First-principles data

Within PBE0-D3(BJ), the gas-phase reaction Si(NMe2)3(OPh) → Si(NMe2)3 + OPh (remark: not checked against measurements) is found to have a BDE at 298 K of 417.8 kJ/mol and a reaction entropy at 298 K and 1 bar of 210 J/(mol K).